Simulation summary

Task: estimate the AM05 result for K2ReI3Cl3 (Fmm2) (remark: doubtful: it includes the strain energy of another functional's geometry).
Answer: ΔE_mix vs. Fm-3m K2ReI6 and Fm-3m K2ReCl6 17.13 meV/atom

Task: estimate the SevenNet-0 (machine-learned potential) result for K2ReICl5 (I4mm) (remark: doubtful: the cell and its end members may not have kept one structure).
Answer: ΔE_mix vs. Fm-3m K2ReI6 and Fm-3m K2ReCl6 10.57 meV/atom